DFT results

r2SCAN gives ZnCrSnS4 (space group Imma) a bulk modulus of 76 GPa.
r2SCAN gives HfCoNiGa (space group F-43m) a Co–Ga nearest-neighbor distance of 2.62 Å, a Hf–Co nearest-neighbor distance of 2.62 Å and a Hf–Ni nearest-neighbor distance of 2.62 Å.
r2SCAN gives Ba2CuAu3 (space group Fmmm) a number of electrons in occupied 5p states per Ba atom of 6.0, a centroid of the occupied Ba 5p PDOS (E_F = 0) of -14.05 eV, a number of electrons in occupied 3d states per Cu atom of 9.9, a centroid of the occupied Cu 3d PDOS (E_F = 0) of -2.58 eV, a number of electrons in occupied 5d states per Au atom of 9.8 and a centroid of the occupied Au 5d PDOS (E_F = 0) of -4.64 eV.
r2SCAN predicts that TaNi14Cu (space group P4/mmm) has a local magnetic moment on Ta of -0.12 μB.
r²SCAN+U gives clinopyroxene LiFeSi2O6 (space group C2/c) a 11 component of the elastic stiffness tensor in Voigt notation of 173 GPa, a 12 component of the elastic stiffness tensor in Voigt notation of 88.8 GPa, a 13 component of the elastic stiffness tensor in Voigt notation of 71.7 GPa, a 22 component of the elastic stiffness tensor in Voigt notation of 167 GPa, a 23 component of the elastic stiffness tensor in Voigt notation of 83.3 GPa and a 33 component of the elastic stiffness tensor in Voigt notation of 289 GPa.
r²SCAN+rVV10 predicts that CsRb2AuO (space group P4/mmm) has a number of electrons in occupied 2p states per O atom of 5.4 and a centroid of the occupied O 2p PDOS (E_F = 0) of -0.80 eV.
r2SCAN predicts that CsBiCr2O8 (space group C2/m) has an average Bader charge of Cs of 0.93 e, an average Bader charge of Bi of 2.17 e, an average Bader charge of Cr of 2.19 e and an average Bader charge of O of -0.93 e.
r2SCAN gives RbTcCl6 (space group R-3m) a mean Tc spin magnetic moment including the spin polarization it induces of 2 μB.
r2SCAN predicts that Dy2Re3Si5 (space group P4/mnc) has a Re–Si nearest-neighbor distance of 2.46 Å and a Dy–Si nearest-neighbor distance of 2.84 Å.
r2SCAN gives BaPtGa3 (space group Cmcm) a heat of formation of -0.72 eV/atom.
r²SCAN+rVV10 shifted to the HSE06 gap gives RbNdTe2 (space group R-3m) a refractive index at 589 nm (E ⊥ c) of 2.89 and an index of refraction for c-polarized light (589 nm) of 2.58.
r2SCAN gives ε-Au3In an interband ε_2 averaged over 800–2500 nm of 16.
r2SCAN gives TlCu6S4 (space group I4/mmm) a Cu–S nearest-neighbor distance of 2.27 Å and a Tl–S nearest-neighbor distance of 3.39 Å.
r²SCAN+rVV10 gives K3AuH2 (space group P21/m) an effective mass of electrons along the crystallographic b axis of 0.62 m_0, an effective electron mass at 26° to the [101] direction of 0.64 m_0 and an effective electron mass at 4° to the [10−1] direction of 0.82 m_0.
r²SCAN+rVV10 gives C12H8Cl2N4Ni (space group P21/c) a number of electrons in occupied 3d states per Ni atom of 8.3, an occupied Ni 3d band center relative to the valence band maximum of -1.72 eV, a number of electrons in occupied 2p states per C atom of 2.6, an occupied C 2p band center relative to the valence band maximum of -5.34 eV, a number of electrons in occupied 2p states per N atom of 3.5 and an occupied N 2p band center relative to the valence band maximum of -4.26 eV.
r²SCAN+rVV10 predicts that BaIrBi3 (space group Pmn21) has an imaginary part of the interband dielectric function at 0.5 eV of 55, an imaginary part of the interband dielectric function at 0.75 eV of 31, an imaginary part of the interband dielectric function at 1 eV of 28, an imaginary part of the interband dielectric function at 1.25 eV of 24, an imaginary part of the interband dielectric function at 1.5 eV of 20 and an imaginary part of the interband dielectric function at 2 eV of 19.
r²SCAN+U gives Cd2Mn2O7 (space group P-1) a net magnetic moment μ of 0.00 μB/atom.
r²SCAN+rVV10 predicts that RbPuGeS3 (space group P21/m) has an effective mass of electrons along the crystallographic b axis of 0.26 m_0, an effective mass m_n* for electrons 2° away from the a axis of 7.5 m_0 and an electron effective mass at 2° from the normal to the ab plane of 24 m_0.
r2SCAN gives Ta3Mn2Fe (space group P4/mmm) a heat of formation of -0.09 eV/atom.
r2SCAN gives Zr5C4 (space group R-3m) a Zr–C nearest-neighbor distance of 2.25 Å.
r2SCAN predicts that Hf4C2SbAs (space group P-6m2) has a spectral reflectance R(λ) at 450 nm of 42 %, a spectral reflectance R(λ) at 550 nm of 50 %, a spectral reflectance R(λ) at 633 nm of 55 % and a spectral reflectance R(λ) at 650 nm of 55 %.
r2SCAN predicts that AgCu3Se2 (space group C2/m) has an average Bader charge of Ag of 0.35 e, an average Bader charge of Cu of 0.29 e and an average Bader charge of Se of -0.61 e.
r2SCAN predicts that HfV4W (space group F-43m) has an abs. cross section per particle volume (small sphere in water, 400–700 nm) of 9.6 μm²/μm³ and an abs. cross section per particle volume (small sphere in water, 700–1350 nm) of 3.1 μm²/μm³.
r2SCAN gives Zr4PdZn (space group P4/mmm) an imaginary part of the interband dielectric function at 0.5 eV of 50, an imaginary part of the interband dielectric function at 0.75 eV of 44, an imaginary part of the interband dielectric function at 1 eV of 38, an imaginary part of the interband dielectric function at 1.25 eV of 32, an imaginary part of the interband dielectric function at 1.5 eV of 30 and an imaginary part of the interband dielectric function at 2 eV of 25.